At the r²SCAN level, trigonal SnGe$_{5}$ [P3m1] (at 6 gigapascals) shows a lattice constant a of 4.015 Å, a lattice constant c of 9.870 Å, a density of 5.808 g/cm³, a mean distance to the nearest neighbour of 2.424 Å, a shortest distance from Sn to its first shell of neighbours of 2.517 Å and a longest distance from Sn to its first shell of neighbours of 2.578 Å.

According to r²SCAN, monoclinic TiSiC$_{2}$ [Cm] has a lattice constant a of 10.60 Å, a lattice constant b of 3.177 Å, a lattice constant c of 5.650 Å, a density of 3.542 g/cm³, a mean distance to the nearest neighbour of 1.927 Å and a β of the conventional cell of 99.77 °.

At the GGA-PBEsol level, orthorhombic NiZrB$_{4}$ [Cmmm] shows a lattice constant a of 7.108 Å, a lattice constant b of 9.090 Å, a lattice constant c of 3.240 Å, a density of 6.128 g/cm³ and a mean distance to the nearest neighbour of 1.914 Å.

At the HSE level, tetragonal HgCd$_{4}$SeTe$_{4}$ [I$\bar{4}$] shows a lattice constant a of 10.24 Å, a lattice constant c of 6.480 Å, a density of 6.058 g/cm³ and a mean distance to the nearest neighbour of 2.757 Å.